DFT results

formula & space group & case & method & remark & result \\
\hline
Ti(0001) substrate with a pseudomorphic Cu coating & - & - & RPBE & the same calculation in r2SCAN+rVV10 missed its lab check on wetting; the slab's magnetism may be an artefact & energy per atom to add monolayer 1 from the unstrained bulk metal (negative if it wets) -0.28 eV; energy per atom to add monolayer 2 from the unstrained bulk metal 0.29 eV; energy per atom to add monolayer 3 from the unstrained bulk metal 0.24 eV; change in surface energy from the first monolayer, against the bulk metal -0.59 J/m²; binding energy per atom of the first monolayer against free atoms (positive if bound) 3.32 eV; energy per atom to bury the first monolayer under the substrate's top layer 0.63 eV \\
third transition state in the aqueous cleavage of the Si-F bond of Si(OH)2F-F by acid hydrolysis with H3O⁺ & - & 3 further explicit waters, etchant at 1 mol/L, associative path; at this point: Si-F breaks and H transfer & ωB97M-V/SMD//B3LYP-D4 & - & Si-F Wiberg bond order (bond to the leaving group) 0.18; intrinsic atomic orbital charge on the central Si 1.99 e; intrinsic atomic orbital charge on the leaving F -0.59 e \\
aqueous cleavage of the Si-N bond of SiF3-NHSiH3 (a cluster model of silicon nitride) by acetic acid & - & 3 further explicit waters, etchant at 1 mol/L, associative path & ωB97M-V/C-PCM//B3LYP-D4 & this method missed its lab check & Gibbs energy of the reactant complex relative to the separated reactants (25 °C) 27.3 kJ/mol; Gibbs energy of the first intermediate relative to the separated reactants (adduct, 25 °C) 19.3 kJ/mol; Gibbs energy of the second intermediate relative to the separated reactants (adduct, 25 °C) 30.2 kJ/mol; Gibbs energy of the third intermediate relative to the separated reactants (adduct, 25 °C) -6.2 kJ/mol; Gibbs energy of the fourth transition state relative to the separated reactants (Si-O forms, 25 °C) 14.6 kJ/mol; Gibbs energy of the fourth intermediate relative to the separated reactants (adduct, 25 °C) -1.5 kJ/mol \\
gaseous SnMe2(SiH3) & - & name: dimethyl(silyl)tin & CCSD(T)//ωB97X-D3(BJ) & not checked against measurements & vertical ionization energy 7.26 eV; adiabatic ionization energy 6.47 eV; vertical electron affinity 1.23 eV; adiabatic electron affinity 1.95 eV; anion vertical detachment energy 2.45 eV \\
layered hexagonal (held flat) Al0.75Sc0.25N with Y on 12.5% of the cation sites & - & stress-free, one quasi-random Al30Sc12Y6N48 cell & LDA & not checked against measurements & energy relative to the wurtzite phase 71.3 meV per formula unit \\
non-crystalline In–Ga–Zn oxide with [In]:[Ga]:[Zn] = 5:1:3 & - & In atom (bonded to 5 O at 2.10 to 2.21 Å), defect-free, quenched sample 2 & HSE06 on r2SCAN geometries & such values missed their lab check, which had only other elements; a learned potential made the glass & quadrupole coupling C_Q of ¹¹⁵In -187 MHz \\
bare Ru(0001) & - & reaction [C2H2N3]H* + Hf(NMe2)4 → [C2H2N3]Hf(NMe2)3* + HNMe2 (Hf(NMe2)4 = tetrakis(dimethylamido)hafnium) at a full inhibitor layer of 1,2,4-triazole (bound by triazole → C2H3N3*; 3.8 per nm²), less one molecule per cell,, 1.57 nm² cell & r2SCAN+rVV10 & not checked against measurements; the top may be a constrained point on the way into the layer & transition-state energy (relative to the separated reactants) -0.99 eV \\
perovskite CaTiO$_{3}$ with 2 substitutional Ta_Ti and 1 V_Ca in 8 formula units & - & lowest arrangement found, stress-free, space group P1, pseudocubic axes a ≤ b ≤ c & PBEsol & not checked against measurements; the cell is polar, so this may be a frozen ferroelectric's response; includes local shifts around the defects & ionic polarization from formal charges 14.3 μC/cm² \\
amorphous SiO$_{2}$ surface with an OH density of 4.1 nm⁻² & - & reaction O-H* + Ru(EtCp)2 → O-Ru(EtCp)* + EtCpH (Ru(EtCp)2 = bis(ethylcyclopentadienyl)ruthenium) at a full inhibitor layer of (3-aminopropyl)triethoxysilane (bound by APTES + H* → SiC7H18NO2* + C2H6O; 1.4 per nm²), 1.45 nm² cell & ωB97M-V//r2SCAN+rVV10 & not checked against measurements; one patch of a glass that a learned potential made; the separated products may be too high; the slab has a lower form & reaction energy (from the separated reactants to the separated products) 1.78 eV \\
Si(100)-(2×1):H, one H per surface dimer atom & - & reaction Si-H* + Hf(NEt2)4 → Si-Hf(NEt2)3* + HNEt2 (ligand exchange on a hydrogen-ended surface), 1.18 nm² cell & transition-state theory on HSE06-D3(BJ)//r2SCAN+rVV10 & not checked against measurements; a lower path may exist; crowded by its periodic images & log10 of the rate constant of crossing the barrier in s⁻¹ (from the adsorbed state, 100 °C) 4.4; log10 of the rate constant of crossing the barrier in s⁻¹ (from the adsorbed state, 200 °C) 6.2; log10 of the rate constant of crossing the barrier in s⁻¹ (from the adsorbed state, 300 °C) 7.4; log10 of the rate constant of crossing the barrier in s⁻¹ (from the adsorbed state, 400 °C) 8.2 \\
non-crystalline In–Ga–Zn oxide with [In]:[Ga]:[Zn] = 2:1:1 & - & mean spectrum of 32 random O atoms, defect-free, 1 eV broadening, energy scale calibrated to ZnO's measured peak & r2SCAN with a full core hole & not checked against measurements; a learned potential made the glass & peak cross-section of the O K-edge absorption (1st of 2 peaks) 0.87 Mb; peak cross-section of the O K-edge absorption (2nd of 2 peaks) 0.74 Mb \\
4H-SiC & P63mc & B on C's site next to interstitial H, in its lowest form at each charge & HSE06 & not checked against measurements & change in formation energy at a hydrostatic volume change of -1.5% (charge 0) 137 meV; change in formation energy at a hydrostatic volume change of +1.5% (charge 0) -135 meV; change in formation energy at -2% biaxial strain in the (001) plane (charge 0) 314 meV; change in formation energy at +2% biaxial strain in the (001) plane (charge 0) -306 meV; change in formation energy at -1% strain under uniaxial stress along [100] in the most favourable orientation (charge 0) 51 meV; change in formation energy at +1% strain under uniaxial stress along [100] in the most favourable orientation (charge 0) -80 meV \\